a-Ga-Zn-O (cation ratio Ga:Zn = 5:1), Ga atom (bonded to 5 O at 1.87 to 1.98 Å), quenched structure 7, no defects
functional: r2SCAN
remark: such values missed their lab check; a learned potential made the glass
C_Q (e²qQ/h) of ⁷¹Ga: 13.9 MHz
asymmetry η_Q of the quadrupole coupling tensor: 0.16

a-Ga-Zn-O (cation ratio Ga:Zn = 2:1), Ga atom (bonded to 4 O at 1.81 to 1.87 Å) (the 3rd highest in coupling of 3 such), quenched structure 3, no defects
functional: HSE06 on r²SCAN geometries
remark: such values missed their lab check; a learned potential made the glass
C_Q (e²qQ/h) of ⁷¹Ga: -15.2 MHz

amorphous In-Ga oxide (In:Ga = 1:2), Ga atom (bonded to 4 O at 1.84 to 1.89 Å) (the higher in coupling of 2 such), defect-free, quenched sample 4
functional: HSE06 on r²SCAN geometries
remark: such values missed their lab check; a learned potential made the glass
C_Q (e²qQ/h) of ⁷¹Ga: 23.6 MHz

non-crystalline Ga2O3, Ga atom (bonded to 4 O; 3.01 Å from the defect) at interstitial H (charge +1; as a hydroxyl; nearest metals Ga at 2.3 Å, Ga at 2.4 Å, Ga at 2.7 Å, Ga at 2.7 Å and Ga at 3.0 Å)
functional: LAK on r²SCAN geometries
remark: such values missed their lab check; a learned potential made the glass
C_Q (e²qQ/h) of ⁷¹Ga: 12.1 MHz

amorphous Ga-Zn oxide (Ga:Zn = 1:1), Ga atom (bonded to 4 O at 1.80 to 1.88 Å), defect-free, quenched sample 4
functional: r2SCAN
remark: such values missed their lab check; a learned potential made the glass; the sign means little, as η is near 1
C_Q (e²qQ/h) of ⁷¹Ga: -9.9 MHz
asymmetry η_Q of the quadrupole coupling tensor: 0.98

a-In-Ga-O (cation ratio In:Ga = 1:5), Ga atom (bonded to 4 O; 3.20 Å from the defect) at interstitial H (charge -1; as a hydroxyl; nearest metals Ga at 2.6 Å, Ga at 2.6 Å, Ga at 2.7 Å, Ga at 2.8 Å and Ga at 3.0 Å)
functional: LAK on r²SCAN geometries
remark: such values missed their lab check; a learned potential made the glass; metals trap two of the electrons, and in HSE06 such forms are almost never as stable as charge +1; includes a lasting rearrangement of the glass
C_Q (e²qQ/h) of ⁷¹Ga: -16.3 MHz

amorphous In-Ga-Zn oxide (In:Ga:Zn = 1:4:1), Ga atom (bonded to 4 O; 2.58 Å from the defect) at an O vacancy holding two H (charge +2; as one H on metal and a hydroxyl; the missing O was bonded to 1 In, 1 Ga and 1 Zn; nearest metals Ga at 2.1 Å, Zn at 2.2 Å, In at 2.7 Å, Ga at 2.8 Å and Zn at 3.1 Å)
functional: LAK on r²SCAN geometries
remark: such values missed their lab check; a learned potential made the glass
C_Q (e²qQ/h) of ⁷¹Ga: 22.4 MHz